First-principles data

Task: estimate the r²SCAN-D4//ωB97X-D3(BJ) result for the gas-phase protolysis HfCl2F2 + HF → HfClF3 + HCl (remark: the same calculation in ωB97M-V missed its lab check on activation energies; the saddle lies below the separated products).
Answer: activation enthalpy at 298 K (from separated reactants, singlet path) -25.8 kJ/mol

Q: What does TASK give for a Ga vacancy near the SiO2/GaN(1-100) interface (GaN side of interface 1, depth 6.3 Å, 4 N first neighbours) (remark: one site in one model; a metastable level in HSE06; a broken-symmetry spin state; the same calculation in HSE06 missed its lab check)?
A: The transition level above valence band of GaN (+1/0) is 0.07 eV.

Q: What does r2SCAN give for WC [P-6m2] (WC-type structure, in tension along [2-1-13], other stresses relaxed)?
A: The transverse strain (along [01-10], at 1% tensile strain) is -0.2 %, the transverse strain (along [01-10], at 2.5% tensile strain) is -0.6 %, the transverse strain (along [01-10], at 5% tensile strain) is -1.1 %, the transverse strain (along [01-10], at 7.5% tensile strain) is -1.5 %, the transverse strain (along [01-10], at 10% tensile strain) is -2.0 % and the transverse strain (along [01-10], at 12.5% tensile strain) is -2.4 %.

Q: What does HSE06 on r²SCAN geometries give for an O atom (neighbours Ga at 1.90 Å (which has 4 O), Zn at 2.04 Å (4 O), Ga at 2.08 Å (5 O), Zn at 2.09 Å (3 O); 2.98 Å from the defect) at an O vacancy holding one H (charge 0; as H on metal; the missing O was bonded to 4 Zn; nearest metals Zn at 1.5 Å, Zn at 1.6 Å, Zn at 1.8 Å, Zn at 2.4 Å and Zn at 3.5 Å) in amorphous Ga-Zn oxide (Ga:Zn = 1:2) (remark: not checked against measurements; a learned potential made the glass; this form is never the stable one in HSE06)?
A: The isotropic ¹⁷O hyperfine coupling is -51.9 MHz, the principal ¹⁷O hyperfine value (smallest in size) is -43.1 MHz, the principal ¹⁷O hyperfine value (middle in size) is -43.3 MHz and the principal ¹⁷O hyperfine value (largest in size) is -69.2 MHz.

Q: What does r²SCAN+rVV10 give for the etch step (*Si)3Si• + IF5(g) → (*Si)3SiF + IF4(g) (the dangling bond taking F from IF5) on Si(111) with a single hydrogen atom chemisorbed on each first-layer silicon atom (computational cell spanning 1.15 nm² in the surface plane) (remark: not checked against measurements)?
A: The adsorption energy before reaction (negative if bound) is -0.36 eV and the reaction energy (from the separated reactants to the separated products) is -1.70 eV.

Task: estimate the LAK on r²SCAN geometries result for an O atom (bonded to 3 Ga; 3.13 Å from the defect) at an O vacancy (charge 0; the missing O was bonded to 1 In and 2 Ga; nearest metals Ga at 1.8 Å, In at 1.8 Å, Ga at 2.6 Å, Ga at 3.3 Å and Ga at 3.3 Å) in amorphous In-Ga-Zn oxide (In:Ga:Zn = 1:4:1) (remark: such values missed their lab check; a learned potential made the glass).
Answer: quadrupole coupling C_Q of ¹⁷O 3.47 MHz

Q: What does r2SCAN give for polar orthorhombic (Pca21) ZrO2 with Nd on 6.25% of the cation sites and compensating vacancies on 1.56% of the O sites (clamped to the polar phase's (111) plane at 0% biaxial strain, in its own lowest orientation, one quasi-random Zr30Nd2O63 cell) (remark: not checked against measurements)?
A: The shortest edge of the pseudocubic cell is 5.098 Å, the middle edge of the pseudocubic cell is 5.142 Å and the longest edge of the pseudocubic cell is 5.306 Å.

Q: What does PBEsol ΔSCF on r²SCAN+rVV10 geometries give for a surface Ti atom (bonded to 5 O, and to O of the adsorbate; 0.7 Å below the adsorbate-free surface's top heavy atom) beside intact adsorbed H2O on bare anatase TiO2(101) (coverage 0.86 per nm²) (remark: its calibration, in a metal, may not carry over; less sure for a transition metal in a compound)?
A: The core-level Ti 2p3/2 binding energy (from the vacuum level of the adsorbate-free surface, calibrated to one measured line) is 463.05 eV.